Task: estimate the DFT (PBE) result for the point defect O_N in ZrTiN₂ (R3̄m, no. 166) (substituted fraction x = 1/14).
Answer: density of states within about 0.4 eV of the Fermi level 0.412 states/eV per atom

Q: What does PBE+D3(BJ) give for the point defect Ga_As⁰ in AlGa₃N₃As (P3m1, no. 156) (supercell size: 32 atoms)?
A: The density of states within about 0.4 eV of the Fermi level is 0.110 states/eV per atom.

Q: What does r2SCAN meta-GGA give for the point defect Lu_Cu⁰ in Al₈Cu₄Lu (Immm, no. 71) (supercell size: 26 atoms)?
A: The density of states within about 0.4 eV of the Fermi level is 0.352 states/eV per atom.

Q: What does RPBE+U give for the point defect O_N in MoNbCN (R3m, no. 160) (25% O-doped)?
A: The density of states within about 0.4 eV of the Fermi level is 0.397 states/eV per atom.